Simulation summary

According to LDA on r2SCAN+rVV10 geometries, a free-standing (010) film of 6 cation layers cut from polar orthorhombic (Pca21) Hf0.5Zr0.5O2 (polar axis c, Hf and Zr in alternate planes, with 1 HCl taken up on each face per 27 Å² cell) (remark: not checked against measurements; sensitive to the arrangement of H) has a size of the vacuum-level shift from one face to the other of 0.00 eV.
According to PBEsol on r2SCAN+rVV10 geometries, an M-phase (P21/c) HfO$_2$ (010) film with 6 layers of metal ions and vacuum on both sides (double-sided H$_2$O adsorption, 1 per side per 26 Å² cell) (remark: not checked against measurements; sensitive to the arrangement of H) has a size of the vacuum-level shift from one face to the other of 0.29 eV.